Compound & Case & Method & Remark & Energy of the reaction-path starting point relative to the neutral dangling bond and H$_2$ at infinite separation [eV] & E$_{TS}$ relative to neutral DB + H$_2$(g) [eV] & ΔE of reaction, isolated reactants to isolated products [eV] \\
\hline
a Si dangling bond (backed by three O) near the interface of SiO2 on Si(001) & 3.1 Å into the amorphous SiO2 from interface 1, total charge 0, reaction: Si• + H2 → Si-H + H & HISS & one path at one site in one model; the same calculation in HSE06 missed its lab check & -0.01 & 0.47 & 0.18 \\